According to GGA-PBEsol, tetragonal CaPd2Ag4 [I4/mmm, #139] has a bulk resistivity at room temperature of 7 μΩ cm.
At the r²SCAN level, tetragonal LaIrGe2Si [I4mm, #107] shows a bulk resistivity at room temperature of 24 μΩ cm.
According to GGA-PBEsol, cubic CaLaZnIn [F-43m, #216] has a bulk resistivity at room temperature of 35 μΩ cm.
According to GGA-PBEsol, tetragonal YScZnAg [P4mm, #99] (remark: doubtful) has a bulk resistivity at room temperature of 57 μΩ cm.
At the r²SCAN level, cubic BaSrGa [F-43m, #216] shows a bulk resistivity at room temperature of 68 μΩ cm.
At the GGA-PBEsol level, orthorhombic W2NbSi6 [Fmmm, #69] shows a bulk resistivity at room temperature of 17 μΩ cm.
According to r²SCAN, NbP2 [Immm] (remark: doubtful) has a bulk resistivity at room temperature of 61 μΩ cm.
According to r²SCAN, rhombohedral SrAgZnGa [R3m, #160] (keeping the SrPdZnGa lattice) has a bulk resistivity at room temperature of 26 μΩ cm.
At the r²SCAN level, Y2PtCu [P4/mmm] shows a bulk resistivity at room temperature of 20 μΩ cm.
According to r²SCAN, tetragonal Ca2AgY [P4mm, #99] has a bulk resistivity at room temperature of 39 μΩ cm.
According to GGA-PBEsol, tetragonal ScRhAu2 [P4/mmm, #123] has a bulk resistivity at room temperature of 17 μΩ cm.
According to r²SCAN, orthorhombic TiPdCu2 [Pmmn, #59] has a bulk resistivity at room temperature of 28 μΩ cm.
According to GGA-PBEsol, rock-salt HfC has a bulk resistivity at room temperature of 14 μΩ cm. In the lab, it shows a resistivity of 37 μΩ cm (cubic (A1)).
At the r²SCAN level, orthorhombic HfNbWAl9 [Fmm2, #42] (remark: doubtful) shows a bulk resistivity at room temperature of 39 μΩ cm.
According to GGA-PBEsol, Y6Al2C [Fm-3m] (on the lattice of Y6Al2O) has a bulk resistivity at room temperature of 67 μΩ cm.
At the GGA-PBEsol level, rhombohedral VMoC2 [R3m, #160] (keeping the TiMoC2 lattice) shows a bulk resistivity at room temperature of 27 μΩ cm.
At the r²SCAN level, trigonal PtRh2 [P-3m1, #164] (keeping the PtPd2 lattice) shows a bulk resistivity at room temperature of 10 μΩ cm.
According to GGA-PBEsol, orthorhombic HfNbCSi [Pmn21, #31] has a bulk resistivity at room temperature of 81 μΩ cm.
According to GGA-PBEsol, trigonal TaW3C2N2 [P3m1, #156] has a bulk resistivity at room temperature of 49 μΩ cm.
According to r²SCAN, orthorhombic TaW2Si6 [C222, #21] has a bulk resistivity at room temperature of 39 μΩ cm.
According to GGA-PBEsol, tetragonal PtCdAgZn [P4mm, #99] has a bulk resistivity at room temperature of 7 μΩ cm.
According to r²SCAN, Ta4WMoRu2 [Amm2] has a bulk resistivity at room temperature of 12 μΩ cm.
According to GGA-PBEsol, W3Mo3Al2 [Pmm2] has a bulk resistivity at room temperature of 22 μΩ cm.
According to GGA-PBEsol, rhombohedral Ta2V2C3 [R3m, #160] (remark: doubtful) has a bulk resistivity at room temperature of 95 μΩ cm.